Calculated properties

With GGA-PBEsol, we obtain for ordered Ta1.5Nb0.5O5 (Pm) a volume of 13.8 Å³ per atom.